First-principles data

Calculations on a Ba2YInSe5(100) slab (Cmc2_1, No. 36) (Ba2YInSe5 termination above Ba2YInSe5, from the bulk band edges) with r2SCAN+rVV10 yield an ionization potential of 5.10 eV.
With DFT (r2SCAN), we obtain for a Ba3In2O5F2(100) slab (I4/mmm, No. 139) (Ba3In2O5F2 termination above Ba3In2O5F2, from the bulk band edges) an ionization potential of 3.89 eV.
With DFT (r2SCAN), we obtain for an AlCr5Se8(311) slab (F-43m, No. 216) (Se (out of 3 Se) termination above Se, Al, 2 Cr (out of 3 Cr) and Cr, from the bulk band edges) an ionization potential of 5.14 eV.
Calculations on the (201) surface plane of rynersonite (calcium metatantalate) (2 O termination above 2 O and Ca, from the bulk band edges) with hybrid DFT (HSE06) yield an ionization potential of 7.55 eV.
Calculations on a NaMnF4(010) slab (P2_1/c, No. 14) (F termination above F, from the bulk band edges) with r2SCAN+U yield an ionization potential of 7.26 eV.
Calculations on a Ba9Ge4O(100) slab (I4/m, No. 87) (BaO termination above Ge, from the bulk band edges) with hybrid DFT (HSE06) yield an ionization potential of 2.39 eV.
Calculations on the (11-20) surface of SrInAsO (P63mc) (ending in SrInAsO over SrInAsO, from the bulk band edges) with hybrid DFT (HSE06) yield an ionization potential of 4.53 eV.
Calculations on the (100) surface of AgHg2BS4 (Pmn21) (ending in AgBS2 over S, from the bulk band edges) with hybrid DFT (HSE06) yield an ionization potential of 6.34 eV.
With DFT (r2SCAN), we obtain for a MgZnS2(110) slab (Pmc2_1, No. 26) (MgZnS2 termination above MgZnS2, from the bulk band edges) an ionization potential of 6.51 eV.
Calculations on a CaPdF4(100) slab (I4/mcm, No. 140) (2 F termination above CaPd, from the bulk band edges) with DFT (r2SCAN) yield an ionization potential of 6.94 eV.
Calculations on a Ba2CaO2F2(101) slab (I4/mmm, No. 139) (F termination above Ba, from the bulk band edges) with DFT (r2SCAN) yield an ionization potential of 3.49 eV.
Calculations on a Ba3Rh(CN)3(10-10) slab (P6_3/m, No. 176) (N termination above Ba, from the bulk band edges) with hybrid DFT (HSE06) yield an ionization potential of 2.00 eV.